Calculated properties

We ran r²SCAN+SOC on Be12Mo (I4/mmm) and found that its mean density of states in a window of roughly ±0.4 eV centred on E_F is 0.150 states/eV per atom.